DFT results

[r2SCAN] extra Mo atom in amorphous sp²-bonded BN, charge state q = +2, lowest-energy site per supercell, averaged over supercells (remark: this method missed its lab check; the glass is a bond-switching model): distance from Mo to its nearest atom = 2.05 Å